Formula  Case  Method  Remark  Net Ru growth per cycle (300 °C) [atoms/nm²]
thermal-mode ALD Ru on Ru(0001) (precursor: Ru(1,3-CHD)(CO)3, co-reactant: (CH3)3CNH2)  doses: 10 Pa for 2 s then 100 Pa for 10 s, with 5 s purges, chd: 1,3-cyclohexadiene  a mean-field microkinetic model on optB88-vdW//rev-vdW-DF2 (worse than guessing on published processes)  this model missed its lab check; the model has no sink for the precursor's carbon, so any that stays limits growth; no growth of Ru, with solid C favoured; that may be false, as this functional puts deposition too far uphill; not yet steady; a gap in growth may be false, as a full layer can jam in the model  0.048